DFT results

## HfZrCN [P4/mmm]
RPA@r2SCAN results
ΔH_f: -1.5 eV/atom

## PdSnF₆ [R3̄]
PET-MAD-S 1.6 (machine-learned potential) results
wavenumber of the lowest-lying optical phonon at the Brillouin zone centre (negative if imaginary): -72.86 cm-1